First-principles data

La₄GeAsS₂ (P2/m, no. 10), neutral v_S (site 2 of 2), periodic cell with 32 atoms / DFT (PBEsol) / density of states within about 0.4 eV of the Fermi level: 0.423 states/eV per atom
ZrRuP (P31m) / DFT (PBEsol) / density of states within about 0.4 eV of the Fermi level: 0.518 states/eV per atom
Ti4GaAlN2 (P-6m2), neutral Al vacancy, 32-atom cell / MS1 / density of states within about 0.4 eV of the Fermi level: 0.487 states/eV per atom
MgTiZn (P4/nmm, no. 129) / DFT (PBEsol) / density of states within about 0.4 eV of the Fermi level: 0.745 states/eV per atom
L12 PdCu₃, Mg_Pd, 1 in every 8 substituted / DFT (r2SCAN) (remark: doubtful) / density of states within about 0.4 eV of the Fermi level: 0.285 states/eV per atom
NbNiSn (P6₃/mmc, no. 194), neutral v_Sn, periodic cell with 36 atoms / r2SCAN+rVV10 / density of states within about 0.4 eV of the Fermi level: 0.781 states/eV per atom
Ca₂Ag₄ZnAl₃ (P4̄m2, no. 115) / DFT (LDA) / density of states within about 0.4 eV of the Fermi level: 0.507 states/eV per atom
CaPtZnAl₂ (I4mm, no. 107) / DFT (LDA) / density of states within about 0.4 eV of the Fermi level: 0.490 states/eV per atom
Sr₃Mg₂ (P4/mbm, no. 127), Zr_Sr (4-fold site), 1 in every 18 substituted / DFT (PBEsol) / density of states within about 0.4 eV of the Fermi level: 1.123 states/eV per atom
ScPt₅P (P4/mmm, no. 123), neutral Sc_Pt (11-fold site), periodic cell with 28 atoms / DFT (LDA) / density of states within about 0.4 eV of the Fermi level: 0.318 states/eV per atom
RbF₂ (I4/mmm, no. 139), Cl_F, 1 in every 16 substituted / HSE03 / density of states within about 0.4 eV of the Fermi level: 0.791 states/eV per atom
HfMnPd6 (P4/mmm) / r2SCAN+rVV10 / density of states within about 0.4 eV of the Fermi level: 0.635 states/eV per atom / spin polarisation near the Fermi level: 0.67 % / largest spin moment on one atom: 4.310 μB
Sc₄Pt₂AgCu (R3̄m, no. 166), neutral Ag_Cu, periodic cell with 32 atoms / hybrid DFT (HSE06) / density of states within about 0.4 eV of the Fermi level: 0.502 states/eV per atom
Ta₂NbN₃ (P6₃/mmc, no. 194), neutral Bᵢ, periodic cell with 48 atoms / HSE12 / density of states within about 0.4 eV of the Fermi level: 0.217 states/eV per atom
ordered ZrCuGe₀.₅Si₀.₅Sb (P4̄m2, no. 115), neutral Zr_Ge, periodic cell with 32 atoms / DFT (PBEsol) / density of states within about 0.4 eV of the Fermi level: 0.387 states/eV per atom
Ta3AlC2 (P63/mmc), Cd substituting for Ta (3-fold site), 1 in 24 / DFT (r2SCAN) / density of states within about 0.4 eV of the Fermi level: 0.223 states/eV per atom